crystal & case & theory & remark & result \\
\hline
La/N co-doped SrZrO3 perovskite (1 La replacing Sr and 1 N replacing O per 8 f.u.) & lowest arrangement found, stress-free, space group Pm, pseudocubic axes a ≤ b ≤ c & r2SCAN+rVV10 & not checked against measurements; includes local shifts around the defects & average a-axis polar displacement of zirconium atoms 0.000 angstrom; average polar displacement of Zr along b 0.004 angstrom; mean polar off-centring of zirconium along the c axis 0.000 angstrom \\
perovskite BaZrO3 with Ba partly replaced by 1 Bi and 1 K in 8 formula units & lowest arrangement found, stress-free, space group Pm, pseudocubic axes a ≤ b ≤ c & GGA-PBEsol & not checked against measurements; includes local shifts around the defects & average a-axis polar displacement of zirconium atoms 0.000 angstrom; average polar displacement of Zr along b 0.044 angstrom; mean polar off-centring of zirconium along the c axis 0.066 angstrom \\
perovskite-type BaZrO3 co-doped on the Ba sublattice with 1 Bi and 1 Na per 8 formula units & lowest arrangement found, stress-free, space group Pm, pseudocubic axes a ≤ b ≤ c & r2SCAN+rVV10 & not checked against measurements; includes local shifts around the defects & average a-axis polar displacement of zirconium atoms 0.000 angstrom; average polar displacement of Zr along b 0.046 angstrom; mean polar off-centring of zirconium along the c axis 0.054 angstrom; ionic polarization calculated from formal charges 14.8 μC/cm2 \\
perovskite BaZrO3 with 2 Er for Zr and 1 O vacancy in 8 formula units & lowest arrangement found, stress-free, space group Pmm2, pseudocubic axes a ≤ b ≤ c & LDA & not checked against measurements; includes local shifts around the defects & average a-axis polar displacement of zirconium atoms 0.000 angstrom; average polar displacement of Zr along b 0.026 angstrom; mean polar off-centring of zirconium along the c axis 0.000 angstrom \\
perovskite SrZrO3 with 1 Al for Zr and 1 interstitial H in 8 formula units & lowest arrangement found, stress-free, space group P1, pseudocubic axes a ≤ b ≤ c & r2SCAN+rVV10 & not checked against measurements; includes local shifts around the defects & average a-axis polar displacement of zirconium atoms 0.014 angstrom; average polar displacement of Zr along b 0.004 angstrom; mean polar off-centring of zirconium along the c axis 0.005 angstrom \\
Ta/N co-doped SrZrO3 perovskite (1 Ta replacing Zr and 1 N replacing O per 8 f.u.) & lowest arrangement found, stress-free, space group P1, pseudocubic axes a ≤ b ≤ c & LDA & not checked against measurements; includes local shifts around the defects & average a-axis polar displacement of zirconium atoms 0.002 angstrom; average polar displacement of Zr along b 0.001 angstrom; mean polar off-centring of zirconium along the c axis 0.010 angstrom \\
BaZrO3 perovskite with 2 La on Ba sites and 1 barium vacancy per 8 f.u. & lowest arrangement found, stress-free, space group Pm, pseudocubic axes a ≤ b ≤ c & GGA-PBEsol & not checked against measurements; includes local shifts around the defects & average a-axis polar displacement of zirconium atoms 0.026 angstrom; average polar displacement of Zr along b 0.000 angstrom; mean polar off-centring of zirconium along the c axis 0.028 angstrom \\